Computed values

| Compound | Symmetry | System | Theory | Remark | Result |
|---|---|---|---|---|---|
| Cu₇Cd | Fm3̄m | - | PBEsol | - | heat of formation 0.1 eV/atom |
| FeCuGa₂ | P4/mmm | +2.4% uniaxial strain along [001], other dimensions held | PBEsol | - | mean nearest-neighbour distance 2.564 Å; shortest Fe–X distance (X in the first shell) 2.564 Å; first-shell Fe bond distance (max.) 2.784 Å |
| Zr₂Hf₂S₇Se | Cm | - | PBEsol | - | heat of formation -1.6 eV/atom |
| InB6Sb7 | R3 | - | LDA | - | heat of formation 0.4 eV/atom |
| Ti3MoSi4 | Pmmm | +3% biaxial strain in the (001) plane, other dimensions held | r2SCAN | - | electronic density of states near the Fermi level (within about 0.2 eV) 0.570 states/eV per atom; E_strained − E_unstrained 21.99 meV per atom; average in-plane stress (tensile positive) 8.115 GPa |
| Hg₅SeTe₄ | I4̄m2 | - | PET-OMat-S (machine-learned potential) | - | atomic volume 36 A^3/atom |
| Ag₂Cr₃NbS₈ | R3̄m | spins parallel | LDA | - | maximum atom-resolved spin moment 2.473 μ_B |
| GaGe | F4̄3m | on the lattice of SnGe | PBEsol | - | C44 10.66 GPa; Poisson's ratio νH in the Hill approximation 0.333; polycrystalline longitudinal sound velocity 2.573 km s⁻¹; transverse elastic wave velocity in the polycrystal 1.287 km s⁻¹; Debye temperature from elastic wave velocities 140.8 K |
| Ni₂In | Fd3̄m | - | r2SCAN | - | electronic density of states near the Fermi level (within about 0.2 eV) 1.185 states/eV per atom; structural energy difference relative to the P63/mmc form 1.96 meV per atom |
| Cu₂InBi | Pmm2 | - | HSE06 | - | electronic density of states near the Fermi level (within about 0.2 eV) 0.260 states/eV per atom; Fermi velocity averaged over the Fermi surface 11.12 10⁵ m/s |
| AsAl₃N₃Sb | Cm | - | MACE-MPA-0 (machine-learned potential) | without LO-TO splitting | ω_max(Γ) 832 cm-1 |
| Hf₁₀PdPt | C2/m | - | HSE06 | - | heat of formation -0.2 eV/atom |
| ReSnTeS₂Se | Cm | +3% biaxial strain in the (010) plane, other dimensions held | vdW-DF | - | electronic density of states near the Fermi level (within about 0.4 eV) 0.406 states/eV per atom |
| wolframite InTaO₄ | P2/c | -1% biaxial strain in the (001) plane | HSE06 | - | first-shell O bond distance (max.) 2.121 Å; relative change in the (001) interplanar spacing 0.894 % |
| MoV₂C | Cmcm | - | MACE-MPA-0 (machine-learned potential) | - | bulk modulus B0 251 GPa |
| Cs2SnCl2At2 | I4/mmm | at 1 GPa | SCAN | - | electron effective mass 0.27 m_e |
| Co₄RhAl₅ | P4/mmm | - | MS-B86bl | doubtful | electronic density of states near the Fermi level (within about 0.2 eV) 0.429 states/eV per atom |
| Mg₃Pd₄Hg₂ | P3̄m1 | - | LAK | doubtful: it includes the strain energy of another functional's geometry | heat of formation -0.3 eV/atom |
| Cr₄NiGaC₂ | P6̄m2 | +0.75% uniaxial strain along [11-20] | PBEsol | - | electronic density of states near the Fermi level (within about 0.2 eV) 1.019 states/eV per atom; E_strained − E_unstrained 0.525 meV per atom; uniaxial stress (tension positive) 2.275 GPa |
| Fe2NiZnC | P4/mmm | - | PET-OMat-S (machine-learned potential) | - | polycrystalline shear modulus in the Voigt-Reuss-Hill approximation 86.23 GPa; isotropic Young's modulus in the Voigt–Reuss–Hill (VRH) scheme 224.9 GPa; C11 388.9 GPa; C12 123.7 GPa; C13 89.96 GPa; C33 343.1 GPa |
| PbCd₂SSe₂ | Cm | on the lattice of HgCd2SSe2 | SCAN | - | electron effective mass 0.54 m_e |
| CdZnTe₂ | Pm | - | r2SCAN | - | crystal density 5.657 g cm⁻³; mean nearest-neighbour distance 2.692 Å; lattice parameter a 7.352 Å; unit-cell edge length b 8.938 Å; lattice constant c 7.737 Å; β (conventional cell) 90.01 deg |
| C₆Br₄O₆Ru₂ | C2/m | - | HSE06+D3 | - | lattice parameter a 10.80 Å; unit-cell edge length b 7.491 Å; lattice constant c 9.443 Å; crystal density 3.135 g cm⁻³; mean nearest-neighbour distance 1.537 Å; β (conventional cell) 107.0 deg |
| Co₃PtCu₂ | Amm2 | on the lattice of Co3NiCu2 | HSE06 | - | total magnetic moment per atom 1.1 μB/atom |